Calculated properties

hexagonal CaHgPH (space group #186) by SevenNet-l3i5 (machine-learned potential) (remark: without LO-TO splitting) => top zone-centre optical mode 1271 cm^-1